DFT results

* MgNiZn2 in I4/mmm, tetragonal: r²SCAN ΔHf -0.16 eV/atom
* B4Ir3Sc in P6_3/m, hexagonal: r²SCAN ΔHf -0.63 eV/atom
* CuSi3Y3 in C2/m, monoclinic: r²SCAN ΔHf -0.80 eV/atom
* Cu2AsO4 in I41/amd: r2SCAN+U ΔHf -1.04 eV/atom
* Br6CuOsTl in P312, trigonal: r2SCAN+rVV10 ΔHf -0.37 eV/atom
* CdNa2O6Pt2 in C2/m, monoclinic: r²SCAN ΔHf -1.12 eV/atom
* I3O9Tl in R-3, rhombohedral: r2SCAN+rVV10 ΔHf -0.44 eV/atom
* AgCl6LiTe in P-31c, trigonal: r2SCAN+rVV10 ΔHf -1.05 eV/atom
* Co2F6Mg in R3, rhombohedral: r2SCAN+U ΔHf -2.77 eV/atom
* La4SiZn in F-43m, cubic: r²SCAN ΔHf -0.32 eV/atom
* FrGdTe2 in R-3m, rhombohedral: r2SCAN+rVV10 ΔHf -1.61 eV/atom
* CaGa3Pd in I4mm, tetragonal: r²SCAN ΔHf -0.62 eV/atom